First-principles data

Crystal	Symmetry	System	Method	Remark	Electron affinity χ [eV]	experiment
rhombohedral Sc<sub>2</sub>Te<sub>3</sub>	R-3m	two-dimensional (2D) nanosheet, 1L nanosheet	HSE06	-	4.50	-
MgP2SnS6	C2	sheet, 2 layers	r2SCAN+rVV10	-	3.79	-
Sb<sub>2</sub>Se<sub>3</sub>	-	two-dimensional (2D) nanosheet	PBE+D3	-	4.96	-
monoclinic LiCoF<sub>4</sub>	P2<sub>1</sub>/c	(010) face, slab thickness = 9.6 Å	HSE06	not the ground state	6.67	-
monoclinic SiO<sub>2</sub>	Cc	(010) face, slab thickness = 4.4 Å	PBE	-	2.87	SiO2 (amorphous): electron affinity = 0.9 eV (300 K, approximate)
(10-10) Na2ThF6 surface	P-62m, hexagonal	15.6 Å film	PBEsol	-	1.32	-
rhombohedral MoS<sub>2</sub>	-	two-dimensional (2D) nanosheet, 2-layer-thick film	PBE+D2	doubtful	4.14	MoS2 (P63/mmc): electron affinity = 4 eV
Bi<sub>2</sub>ScSbSe<sub>2</sub>Te<sub>4</sub>	-	two-dimensional (2D) nanosheet	HSE06	doubtful	4.46	-
monoclinic ordered Hf<sub>0.5</sub>Zr<sub>0.5</sub>Se<sub>2</sub>	P2/c	two-dimensional (2D) nanosheet, 1L nanosheet	rSCAN	-	5.10	-
1T-SnS<sub>2</sub>	-	two-dimensional (2D) nanosheet, 3-layer-thick film	r2SCAN	-	5.36	SnS2 (P-3m1): electron affinity = 4.16 eV (single crystal, 300 K, slight surface contamination, possible band bending, XPS and IPES)
diamond-cubic Ge	-	(111) face, hydrogen-terminated film, 9.8 Å thick	PBEsol	-	4.02	-
rhombohedral InGaPAs	R3m	(11-20) face, slab thickness = 8.3 Å	HSE06@PBE	-	3.69	-